Computed values

HfCoSi [F-43m] | PBE | density of states within about 0.2 eV of the Fermi level 1.356 states/eV per atom | mean Fermi velocity 1.786 10⁵ m/s | spin polarisation near the Fermi level -30.67 % | largest spin moment on one atom 0.449 μB | shear modulus (Hill average) 49.68 GPa | Young's modulus (Hill average) 134.9 GPa
(001)-oriented MnP-type PdSn surface, film thickness 9.4 Å | PBE | density of states within about 0.2 eV of the Fermi level 0.529 states/eV per atom
TaVRu2 [P4/mmm] | LDA | density of states within about 0.2 eV of the Fermi level 0.978 states/eV per atom | mean Fermi velocity 3.454 10⁵ m/s
indium metal [I4/mmm] | r²SCAN | density of states within about 0.2 eV of the Fermi level 0.432 states/eV per atom | mean Fermi velocity 15.41 10⁵ m/s
(100)-oriented Co$_{2}$AgCu$_{4}$ surface [C2/m], film thickness 5.3 Å | PBE | density of states within about 0.2 eV of the Fermi level 0.735 states/eV per atom | spin polarisation near the Fermi level -51.04 % | largest spin moment on one atom 1.810 μB
CeCu2Ge2(100) surface [I4/mmm], 4.1 Å thick | PBEsol (remark: doubtful) | density of states within about 0.2 eV of the Fermi level 1.860 states/eV per atom
SrSnP, (100)-oriented film, slab thickness of about 9 Å, surface indexed in the ordered cell | r2SCAN+rVV10 | density of states within about 0.2 eV of the Fermi level 0.307 states/eV per atom
(110)-oriented IrRhAl$_{2}$ surface [P4/mmm], film thickness 4.2 Å | PBEsol | density of states within about 0.2 eV of the Fermi level 0.643 states/eV per atom
(10-10)-oriented Au$_{3}$In$_{2}$Ga$_{4}$ surface [P-3m1], film thickness 7.7 Å | PBEsol | density of states within about 0.2 eV of the Fermi level 0.445 states/eV per atom
Co2AlBi [P21] | PBEsol (remark: doubtful) | density of states within about 0.2 eV of the Fermi level 0.608 states/eV per atom
HfSi [P63/mmc] | PBEsol (remark: doubtful) | density of states within about 0.2 eV of the Fermi level 0.293 states/eV per atom | mean Fermi velocity 4.895 10⁵ m/s
lutetium nickel borocarbide [I4/mmm] | r²SCAN | density of states within about 0.2 eV of the Fermi level 0.495 states/eV per atom
TaSnS$_{2}$Se$_{2}$ [P2/m], two-dimensional (2D) nanosheet, number of layers: 2 | PBEsol | density of states within about 0.2 eV of the Fermi level 0.382 states/eV per atom
alpha-NbPd$_{3}$ | PBE | density of states within about 0.2 eV of the Fermi level 0.493 states/eV per atom | mean Fermi velocity 4.416 10⁵ m/s
HfIr$_{3}$, (111)-oriented film, slab thickness of about 9 Å | r²SCAN | density of states within about 0.2 eV of the Fermi level 0.991 states/eV per atom
LaIrSi3 [I4mm] | r²SCAN | density of states within about 0.2 eV of the Fermi level 0.301 states/eV per atom
(100)-oriented HfTiN surface [Pmn2$_{1}$], film thickness 6.3 Å | PBE | density of states within about 0.2 eV of the Fermi level 1.006 states/eV per atom
beta-brass (CuZn) [Pm-3m], (110) surface plane, film thickness 12.3 Å | optB88-vdW | density of states within about 0.2 eV of the Fermi level 0.280 states/eV per atom
strontium, (10-10)-oriented film, slab thickness of about 7 Å | PBEsol | density of states within about 0.2 eV of the Fermi level 1.401 states/eV per atom
CuSn$_{3}$O$_{4}$ [Pmm2], two-dimensional (2D) nanosheet, number of layers: 3 | LDA | density of states within about 0.2 eV of the Fermi level 0.217 states/eV per atom
(100)-oriented NbTiO$_{4}$ surface [I-4m2], film thickness 7.8 Å | PBE (remark: doubtful) | density of states within about 0.2 eV of the Fermi level 0.174 states/eV per atom
lanthanum tritelluride [Cmcm] | PBE+D3(BJ) | density of states within about 0.2 eV of the Fermi level 0.252 states/eV per atom
(100)-oriented HfTi$_{2}$ surface [C2/m], film thickness 21.2 Å | r²SCAN | density of states within about 0.2 eV of the Fermi level 1.058 states/eV per atom
MgHgS2 [P4/mmm], (110) surface, 8.1 Å film | r²SCAN (remark: doubtful) | density of states within about 0.2 eV of the Fermi level 0.102 states/eV per atom